Calculated properties

GaBAl6N8 in F-43m was studied in GGA-PBEsol, where its energy of mixing from GaAl3N4 and BAl3N4 in the P-43m structure equals 39.80 meV/atom and its hole mass (harmonic mean over directions) equals 0.647 m_e.